First-principles data

Q: What does WC give for Pt2Cu5Ni (I4/mmm) (remark: doubtful: it includes the strain energy of another functional's geometry)?
A: The mixing enthalpy with respect to Pm-3m PtNi$_{3}$ and Pm-3m PtCu$_{3}$ is 23.03 meV atom⁻¹.